Simulation summary

[G0W0@r2SCAN] ZrTe3 in P21/m, #11: quasiparticle band narrowing at the Fermi energy (G₀W₀ on top of r²SCAN) = -9 %, width of the occupied bands in r²SCAN-based single-shot GW = 5.84 eV, Fermi-level renormalisation factor Z from single-shot GW on r²SCAN = 0.711